{"formula": "MoNiAl2", "sg": "Fm-3m, no. 225", "xc": "AM05", "bulk elastic modulus [GPa]": 171}
{"formula": "Sc2AuAg", "sg": "P4/mmm, no. 123", "xc": "DFT (PBEsol)", "bulk elastic modulus [GPa]": 104}
{"formula": "Rh3Ir", "sg": "Pm-3m, no. 221", "xc": "HISS", "calculated band gap Eg [eV]": 0.0}
{"formula": "Sr2CdO3", "sg": "Immm", "xc": "DFT (r2SCAN)", "harmonic mean of the directional hole effective masses [mₑ]": 1.528}
{"formula": "As2S2Se", "sg": "R-3m, no. 166", "xc": "rev-vdW-DF2", "volume per atom [Å^3/atom]": 22}
{"formula": "LiCuIn2TeSe3", "sg": "Cm", "xc": "DFT (PBEsol)", "E_f [eV/atom]": -0.6}
{"formula": "SOCl2", "sg": "P21/m, no. 11", "xc": "DFT (r2SCAN)", "calculated band gap Eg [eV]": 3.7}
{"formula": "BaRhZn2", "sg": "R3m, no. 160", "xc": "DFT (PBEsol)", "bulk elastic modulus [GPa]": 57}